- gaseous Ru(HCOO)Cl3: ωB97M-V//ωB97X-V energy of the singlet relative to the triplet 1.3 kJ/mol, energy of the quintet relative to the triplet 23.2 kJ/mol